First-principles data

HISS gives Sm2Rh6BC (space group Fm-3m) an electronic density of states near the Fermi level (within about 0.2 eV) of 1.460 states/eV per atom, a spin polarization P close to the Fermi level of 95.90 % and a maximum site-projected spin moment of 5.245 μB.
TM gives Cd6S3Se2Te (space group C2/m) an electronic density of states near the Fermi level (within about 0.4 eV) of 0.143 states/eV per atom.
r²SCAN gives CaAgLaGa (space group #216) an EPC constant λ of 0.589 and an electronic MFP λe (T = 300 K) of 4.317 nm.
HSE06 predicts that Pd₈NiPt (space group #65) (remark: doubtful) has a mixing energy relative to Pd₄Ni and Pd₄Pt in the I4/mmm structure of -33.24 meV per atom.
PBEsol predicts that CsYIn₂I₄Br₂ (space group #1) has a longest In–neighbour distance in the first coordination sphere of 3.447 Å.
MACE-MPA-0 (machine-learned potential) predicts that Zr₂FeZn₃ (space group #166) has an E_f of -0.2 eV/atom.
PBEsol+D3 gives NaSr₂LaTe₄ (space group #10) a harmonic mean of the directional hole effective masses of 0.452 m_e.
PBEsol gives MgZnBe₂Se₄ (space group #82) a low-frequency dielectric constant of 9.